Simulation summary

Formula  Space group  Method  Remark  ΔEf [eV/atom]
FrLuTe2  P63/mmc  rVV10  -  -1.27
HgAg₂GeSe₄  I4̄, No. 82  MACE-MPA-0 (machine-learned potential)  -  -0.23
InZnCsBr₂Cl₄  C2, No. 5  HSE06  -  -1.41
Sc₂MgSeS₂Te  P1, No. 1  PBEsol  -  -1.31
CuAg  P6/mmm  SOGGA  -  0.29
AgV4GaC2  P-6m2  PET-OMAD-S (machine-learned potential)  -  -0.45
Ag2GaBO4  I-4  HSE06  -  -1.38
Cs2MgPbSe2S2  C2  optB86b-vdW  -  -0.98
CdAg₂Se₄  I4₁/a, No. 88  PBEsol  -  -0.06
Zr₃Sr₂O₈  C2/m, No. 12  rVV10  doubtful: it includes the strain energy of another functional's geometry  -3.51
CaMgAu2  P4/mmm  r²SCAN+SOC  -  -0.71
KRbI2BrCl  P1  HSE06  -  -1.37
LiBa2AgAs2  P-6m2  HSE06  -  -1.04
ZrZnIn  P63/mmc  r2SCAN  -  -0.19
Ag₂MgBa₃  P4/mmm, No. 123  PBEsol  -  -0.15
CaEu3Sn8  P-3m1  PET-OMat-S (machine-learned potential)  -  -0.50